DFT results

With r2SCAN+D3(BJ)-ATM, we obtain for ordered Ba0.5Sr0.5O2 (Pmmn) (2 + 2 superlattice) a mean high-frequency relative permittivity of 3.111 and a static refractive index n(0) averaged over directions of 1.764. Calculations on Al2NP (P3m1) (+0.5% biaxial strain in the (0001) plane) with r2SCAN yield an a of 3.499 Å, a lattice parameter c of 11.37 Å, a density of 2.726 g cm⁻³, a mean nearest-neighbor separation of 2.040 Å, a minimum first-shell distance around Al of 1.863 Å and a maximum first-shell Al–neighbour separation r_max of 2.361 Å. With HSE06, we obtain for zinc oxide (P63mc) a theoretical band-gap energy of 2.4 eV. In experiments on ZnO (phase not stated), the band gap is 3.2 eV (near room temperature). With TM, we obtain for NiBa2SbO6 (Fm-3m) (remark: doubtful: the average over energy may be far from the value at the Fermi level itself, and can even change the other way) a density of electronic states g(E) within roughly 0.4 eV on either side of the Fermi level of 0.206 states/eV per atom. With rVV10, we obtain for 1T-niobium ditelluride (+2.25% uniaxial strain along [11-20]) a lowest optical phonon frequency at Γ (imaginary shown as negative) of 103.0 cm-1. With r2SCAN-L, we obtain for Pd2Ta3 (I4/mmm) (+1% biaxial strain in the (001) plane) (remark: doubtful) an energy relative to the unstrained structure of 2.560 meV per atom. Calculations on Sc3CdC (Pm-3m) with PBEsol yield a lowest optical phonon frequency at Γ (imaginary shown as negative) of 123.2 cm-1. Calculations on ZrHfGe2O8 (Cm) with SevenNet-0+D3(BJ) (machine-learned potential) yield a volume of 12 A^3/atom. Calculations on PtTiSr (P4/nmm) with HSE06 yield an elastic modulus C33 of 36.20 GPa, an elastic modulus C44 of 25.87 GPa, a ν_VRH of 0.281, a longitudinal sound velocity vl (polycrystalline) of 3.271 km s⁻¹, an isotropic aggregate VS of 1.806 km s⁻¹ and a θD from the mean sound velocity of 204.3 K. Calculations on Ta5Pd2 (I4/mmm) (+1.6% biaxial strain in the (001) plane) with EAM (force field) (remark: without LO-TO splitting) yield a maximum zone-center phonon frequency (no LO-TO splitting) of 156 cm-1. Calculations on NbAlPb2O6 (I4/m) with PBEsol (remark: doubtful) yield a directional harmonic mean hole mass ⟨1/mh*⟩⁻¹ of 0.423 m0. Calculations on Mo3Nb (P4/mmm) with r2SCAN yield a bulk elastic modulus of 248 GPa. With r2SCAN, we obtain for GeSn10C (P3m1) a density of electronic states g(E) within roughly 0.4 eV on either side of the Fermi level of 0.161 states/eV per atom. With PBEsol, we obtain for Zn2HgMg2O5 (R3m) a volume of 13 A^3/atom. With r2SCAN+D3(BJ), we obtain for TaRbSCl4 (C2) a CBM effective mass of 1.64 m0. With r2SCAN, we obtain for AlCuV (I4mm) (on the lattice of TaCuAl) (remark: doubtful) a phonon-induced electrical resistivity parallel to the basal plane at 300 K of 54.83 μΩ·cm, a phonon-limited resistivity along the c axis at 300 K of 169.3 μΩ·cm, an electron-phonon coupling constant λ of 0.718 and an electron mean free path λ (300 K) of 3.207 nm. With PET-MAD-S 1.6 (machine-learned potential), we obtain for HgPb2SSe2 (Imm2) (remark: without LO-TO splitting) a maximum zone-center phonon frequency (no LO-TO splitting) of 171 cm-1. Calculations on NaLaTe2 (R-3m) with DSH yield a theoretical band-gap energy of 2.4 eV. Calculations on Sn4Sr3BaO12 (P4/mmm) with r2SCAN (remark: without LO-TO splitting) yield a maximum zone-center phonon frequency (no LO-TO splitting) of 787 cm-1. With N12, we obtain for RbB2NbO6 (R-3) a bulk elastic modulus of 50 GPa. With r2SCAN, we obtain for Zn4BeTe5 (I-4m2) (remark: without LO-TO splitting) a maximum zone-center phonon frequency (no LO-TO splitting) of 454 cm-1. Calculations on Zn2ZrSi (P4/mmm) (on the lattice of TiZn2Si) with PBEsol yield a phonon-induced electrical resistivity parallel to the basal plane at 300 K of 5.344 μΩ·cm, a phonon-limited resistivity along the c axis at 300 K of 8.718 μΩ·cm, an electron-phonon coupling constant λ of 0.198 and an electron mean free path λ (300 K) of 21.85 nm. With PBEsol+DMFT, we obtain for Pd3Pt2 (I4/mmm) (+1% biaxial strain in the (110) plane) a largest persistent d-electron local moment in the paramagnet of 0.102 μ_B, a max. d-shell μ_inst of 0.783 μ_B and a ratio of the quasiparticle effective mass to the band mass of 1.094. Calculations on NbCo4Al (F-43m) with HSE06 yield a lowest optical phonon frequency at Γ (imaginary shown as negative) of -35.53 cm-1.